crystal	space group	functional	result
Al4 Mn3	Immm, no. 71	r2SCAN meta-GGA	cell volume per atom 14.4 Å³ per atom
tetragonal TlInSe$_{2}$	-	HSE06 hybrid DFT	net magnetization 0.00 Bohr magnetons per atom